* carbon diselenide (CSe2) (space group P42/mnm), initial structure: P41212: r²SCAN+rVV10 (remark: doubtful: it includes the strain energy of another functional's geometry) total-energy difference E − E_P42/mnm -7.84 meV/atom